DFT results

Crystal & Space group & Theory & Bulk modulus [GPa] & measured \\
\hline
rock salt sodium fluoride & - & r²SCAN & 55 & bulk modulus 46.48 GPa (NaCl structure, ultrasonic) \\
Pd$_2$CuAg$_5$ & P4/mmm, No. 123 & r²SCAN & 123 & - \\
La2Cu3As3 & P6322 & r²SCAN & 75 & - \\
sodalite-type Mg$_4$P$_6$N$_{12}$S & - & r²SCAN & 153 & - \\